At the r²SCAN+rVV10 level, RuTa3Se8 (No. 8) shows a lattice constant a of 6.801 Å, a lattice constant b of 25.50 Å and a lattice constant c of 3.459 Å.
At the DFT-r2SCAN level, Pt2Ni6Ge3Si5 (Pm) shows a lattice constant a of 7.828 Å, a lattice constant b of 3.470 Å and a lattice constant c of 7.859 Å.
At the DFT-r2SCAN level, GaRu4 (No. 87) shows a lattice constant a of 6.025 Å, a lattice constant c of 3.777 Å, a density of 11.48 g/cm³, a mean distance to the nearest neighbour of 2.651 Å and a mean distance from Ga to its 12 nearest neighbours of 2.695 Å.
At the DFT-r2SCAN level, Fe replacing Ru (Fe_{Ru}) in Cu2Co3RuTi6 (No. 99) (1-in-4 replacement) (remark: doubtful) shows a lattice constant a of 3.021 Å, a lattice constant c of 18.19 Å, a mean distance from the doped site to its 8 nearest neighbours of 2.601 Å and a change in volume per atom of -0.405 %.
At the DFT-PBEsol level, Ag substituting for Na in KNaSmTaO5 (P4/nmm) (1 in 4) shows a lattice constant a of 5.668 Å, a lattice constant c of 8.263 Å, a mean distance from the doped site to its 5 nearest neighbours of 2.302 Å and a change in volume per atom of 0.682 %.
According to DFT-r2SCAN, Fe replacing vanadium (Fe_{V}) in TiAl3-type Pd3V (1-in-8 replacement) has a lattice constant a of 3.859 Å, a lattice constant c of 7.760 Å, a mean distance from the doped site to its 12 nearest neighbours of 2.746 Å and a change in volume per atom of 0.055 %.
According to DFT-r2SCAN, W substituting for Nb (next to 8 Mn and 6 Nb) in Nb3Mn2Ru (P4/mmm) (1 in 12) has a lattice constant a of 3.075 Å, a lattice constant c of 9.285 Å, a mean distance from the doped site to its 14 nearest neighbours of 2.810 Å and a change in volume per atom of -0.668 %.
At the DFT-r2SCAN level, Bi replacing Sn (Bi_{Sn}) (next to 2 Ag and 5 Au) in Sn2In6AgAu7 (No. 25) (1-in-4 replacement) shows a lattice constant a of 3.760 Å, a lattice constant b of 8.666 Å, a lattice constant c of 10.53 Å, a mean distance from the doped site to its 7 nearest neighbours of 3.058 Å and a change in volume per atom of 0.632 %.
At the DFT-PBEsol level, Ru replacing Ga (Ru_{Ga}) in Heusler GaMnCo2 (No. 225) (1-in-8 replacement) shows a lattice constant a of 5.653 Å, a mean distance from the doped site to its 8 nearest neighbours of 2.421 Å and a change in volume per atom of 1.083 %.
According to DFT-r2SCAN, Li substituting for Cu in KH3Cu2S2O10 (C2/m) (1 in 4) has a lattice constant a of 8.922 Å, a lattice constant b of 6.226 Å, a lattice constant c of 7.558 Å, a mean distance from the doped site to its 4 nearest neighbours of 2.062 Å and a change in volume per atom of -0.807 %.
At the DFT-r2SCAN level, Ge replacing B (Ge_{B}) in AlGa2BN4 (No. 111) (1-in-4 replacement) shows a lattice constant a of 4.305 Å, a lattice constant c of 4.320 Å, a mean distance from the doped site to its 4 nearest neighbours of 1.912 Å and a change in volume per atom of 4.423 %.
Experiment gives CrBr2 (monoclinic, C2/m) a density of 4.36 g/cm³. According to DFT-r2SCAN, CrBr2 (No. 136) has a lattice constant a of 6.788 Å, a lattice constant c of 3.690 Å, a density of 4.138 g/cm³, a mean distance to the nearest neighbour of 2.535 Å and a shortest distance between two atoms of 2.535 Å.
According to DFT-PBEsol, Er replacing Ca (Er_{Ca}) in K2NiF4-type Ca2SiO4 (No. 139) (1-in-10 replacement) has a lattice constant a of 3.567 Å, a lattice constant c of 11.60 Å, a mean distance from the doped site to its 9 nearest neighbours of 2.475 Å and a change in volume per atom of 0.231 %.
When RuGe (P213) is measured, a = 4.85 Å (cubic). According to DFT-r2SCAN, FeSi-type RuGe has a lattice constant a of 4.856 Å.
At the DFT-r2SCAN level, Bi replacing Te (Bi_{Te}) (site 1 of 5) in ZnCd2MgTe4 (No. 5) (1-in-16 replacement) shows a lattice constant a of 14.27 Å, a lattice constant b of 6.451 Å, a lattice constant c of 12.90 Å, a mean distance from the doped site to its 4 nearest neighbours of 2.811 Å and a change in volume per atom of 0.438 %.
At the DFT-HSE06 level, Nb replacing Sn (Nb_{Sn}) in Ruddlesden-Popper SnBa2O4 (1-in-5 replacement) shows a lattice constant a of 4.160 Å, a lattice constant c of 13.22 Å, a mean distance from the doped site to its 6 nearest neighbours of 2.061 Å and a change in volume per atom of 0.073 %.
According to DFT-r2SCAN, Sc replacing Zr (Sc_{Zr}) (12-fold site) in Zr5Te4 (No. 87) (1-in-15 replacement) has a lattice constant a of 10.86 Å, a lattice constant c of 3.889 Å, a mean distance from the doped site to its 12 nearest neighbours of 3.163 Å and a change in volume per atom of 0.180 %.
At the DFT-r2SCAN level, Sb replacing Bi (Sb_{Bi}) in BiAgBa (No. 194) (1-in-8 replacement) shows a lattice constant a of 4.967 Å, a lattice constant c of 9.337 Å, a mean distance from the doped site to its 3 nearest neighbours of 2.798 Å and a change in volume per atom of -0.610 %.
At the DFT-PBEsol level, Pt2Fe9Mn (No. 123) (remark: doubtful) shows a lattice constant a of 3.577 Å and a lattice constant c of 10.83 Å.
According to DFT-r2SCAN, Se replacing S (Se_{S}) in PdS (No. 131) (6.25% Se doping) has a lattice constant a of 3.509 Å, a lattice constant c of 6.186 Å, a mean distance from the doped site to its 4 nearest neighbours of 2.411 Å and a change in volume per atom of 0.975 %.
According to DFT-r2SCAN, Br substituting for Cl in Sr2CuO2Cl (R-3m) (1 in 4) has a lattice constant a of 4.020 Å, a lattice constant c of 27.69 Å, a mean distance from the doped site to its 6 nearest neighbours of 3.193 Å and a change in volume per atom of 1.281 %.
According to DFT-HSE06, Fe replacing Zn (Fe_{Zn}) (site 2 of 2) in HZn2BO4 (No. 4) (1-in-8 replacement) has a lattice constant a of 5.834 Å, a lattice constant b of 4.936 Å, a lattice constant c of 7.093 Å, a mean distance from the doped site to its 4 nearest neighbours of 2.003 Å and a change in volume per atom of 0.585 %.
According to DFT-r2SCAN, Co5B2Si (No. 69) has a lattice constant a of 7.781 Å, a lattice constant b of 7.787 Å and a lattice constant c of 9.762 Å.
According to DFT-HSE06, KIBr6 (No. 12) has a lattice constant a of 8.876 Å, a lattice constant b of 12.72 Å and a lattice constant c of 6.698 Å.
At the DFT-r2SCAN level, Sn replacing Al (Sn_{Al}) in tetragonal AlPt3 (No. 127) (1-in-8 replacement) shows a lattice constant a of 5.513 Å, a lattice constant c of 7.870 Å and a change in volume per atom of 1.374 %.
According to DFT-r2SCAN, Sb replacing Mo (Sb_{Mo}) in MoWO4 (No. 12) (1-in-6 replacement) has a lattice constant a of 14.96 Å, a lattice constant b of 2.870 Å, a lattice constant c of 10.49 Å, a mean distance from the doped site to its 6 nearest neighbours of 2.230 Å and a change in volume per atom of 6.321 %.
At the DFT-PBEsol level, Ru substituting for Fe in Mo2FeB2 (P4/mbm) (1 in 6) shows a lattice constant a of 5.732 Å, a lattice constant c of 3.144 Å, a mean distance from the doped site to its 4 nearest neighbours of 2.307 Å and a change in volume per atom of 1.255 %.
According to r²SCAN+rVV10, As substituting for Se in Pd2SeS3 (P21) (1 in 4) has a lattice constant a of 5.691 Å, a lattice constant b of 5.613 Å, a lattice constant c of 7.115 Å, a mean distance from the doped site to its 3 nearest neighbours of 2.368 Å and a change in volume per atom of -4.373 %.
According to DFT-r2SCAN, Ge substituting for Te in HgTe (F-43m) (1 in 27) has a lattice constant a of 6.555 Å, a mean distance from the doped site to its 4 nearest neighbours of 2.552 Å and a change in volume per atom of -0.967 %.
At the DFT-r2SCAN level, Ga replacing Hg (Ga_{Hg}) (site 3 of 3) in Zn5Hg3S6Se2 (No. 156) (1-in-9 replacement) shows a lattice constant a of 3.954 Å, a lattice constant c of 26.59 Å, a mean distance from the doped site to its 4 nearest neighbours of 2.396 Å and a change in volume per atom of -0.221 %.
At the DFT-r2SCAN level, AuNi2Se3 (No. 164) shows a lattice constant a of 7.025 Å and a lattice constant c of 5.031 Å.
At the DFT-HSE06 level, SbAlO3 (No. 160) shows a lattice constant a of 5.383 Å, a lattice constant c of 6.787 Å, a density of 5.754 g/cm³, a mean distance to the nearest neighbour of 1.886 Å and a mean distance from Al to its 6 nearest neighbours of 1.941 Å.